Simulation summary

[r²SCAN+U] spinel dicobalt silicate: elastic stiffness C11 = 327 GPa, elastic stiffness C12 = 154 GPa, elastic stiffness C44 = 92.1 GPa
[r2SCAN] UPdPt6 (P4/mmm): ΔEf = -0.49 eV per atom